Computed values

Q: What does r²SCAN ΔSCF on r²SCAN+rVV10 geometries give for a Cl atom (in ClH2Si; bonded to Si) of the adsorbed product of the step O-H* + SiH2Cl2 → O-SiH2Cl* + HCl on hydroxylated anatase TiO2(001) at a terminal OH coverage of 4.7 nm⁻² (areal coverage of 0.78 per square nanometer) (remark: its lab check passed, but had no case like this; the real surface's full reconstruction is left out; the product may have lower forms)?
A: The Cl 2p3/2 binding energy (referenced to the vacuum level of the adsorbate-free surface, calibrated to one measured line) is 205.11 eV.